compound & space group & theory & remark & effective mass of electrons [m0] \\
\hline
Ba$_{2}$TiSnS$_{6}$ & R$\bar{3}$, no. 148 & GGA-PBEsol & - & 1.89 \\
YPb$_{2}$NbO$_{6}$ & C2/m, no. 12 & LDA & - & 0.34 \\
AsSb3STe5 & R3m & HSE & - & 0.13 \\
BaCaAg2As2 & P-3m1 & r2SCAN+SOC & doubtful: the gap is so narrow that the bands may be inverted & 0.03 \\
LiYOS & P4/nmm, no. 129 & r²SCAN & - & 0.46 \\
Rb4IBr3F4 & Amm2 & GGA-PBEsol & - & 0.96 \\
NaAg$_{2}$InCl$_{6}$ & R3, no. 146 & r2SCAN+D3(BJ) & - & 0.42 \\
InSiP & R3m, no. 160 & r²SCAN & doubtful & 0.31 \\